hydrolytic Ge–O scission in aqueous acid (H3O⁺) of the Ge(OH)F2-OSiH3 cluster representing the oxide of SiGe, 1 M etchant, 3 more waters treated explicitly, associative channel by r²SCAN-D4/SMD//B3LYP-D4 (remark: this method missed its lab check; probably too high, as the hydronium must stay beside the bond) -> G_rel of the 3rd intermediate (adduct, T = 25 °C, zero at isolated reactants) 26.2 kJ/mol, ΔG_TS4 relative to the sum of the isolated reactants (Ge-O scission, T = 25 °C) 45.4 kJ/mol, G_rel of the product complex (25 °C, reference: infinitely separated reactants) 28.2 kJ/mol
Al-O bond scission in Al(OH)2(H2O)-OSi(OH)3 (Al silicate cluster model) by H2O2 in water without O-O bond cleavage, 3 additional explicit waters, etchant concentration 1 mol/L, via initial coordination of the entering group to the metal by LC-ωPBE-D3(BJ)/SMD//B3LYP-D4 (remark: this method missed its lab check; includes the metal's uptake of water; the metal may hold too few waters; forms with a further bridge, which can be much lower, were left out) -> Gibbs free energy at 25 °C of the 3rd intermediate (bond uncleaved, newly coordinated non-aqua ligand on the metal) minus that of the isolated reactants 30.3 kJ/mol, ΔG_TS4 relative to the sum of the isolated reactants (Al-O scission, T = 25 °C) 44.8 kJ/mol
breaking of the Si-N bond in a cluster model of SiCN, Si(OH)3-N(CH3)SiH3, on reaction with F⁻ in the aqueous phase, 1 M etchant, 3 more waters treated explicitly, associative channel by LC-ωPBE-D3(BJ)/SMD//B3LYP-D4 (remark: this method missed its lab check) -> G_rel of the 3rd intermediate (adduct, T = 25 °C, zero at isolated reactants) 42.3 kJ/mol, ΔG_TS4 relative to the sum of the isolated reactants (Si-N scission, T = 25 °C) 48.5 kJ/mol, G_rel of the product complex (25 °C, reference: infinitely separated reactants) 1.1 kJ/mol
Si–O bond cleavage in SiF3-OGa(OH)2(H2O) (gallium silicate cluster model) by HF in aqueous solution, 1 M etchant, 3 more waters treated explicitly, associative channel by ωB97M-V/C-PCM//B3LYP-D4 (remark: this method missed its lab check; includes the metal's uptake of water; the metal may hold too few waters; forms with a further bridge, which can be much lower, were left out) -> G_rel of the 3rd intermediate (adduct, T = 25 °C, zero at isolated reactants) -28.7 kJ/mol, ΔG for forming the fourth intermediate, an adduct, from the isolated reactants at 25 °C -27.2 kJ/mol, G_rel of the 5th TS (Si-O bond scission, T = 25 °C, referenced to separated reactants) 8.9 kJ/mol, G_rel of the product complex (25 °C, reference: infinitely separated reactants) -0.7 kJ/mol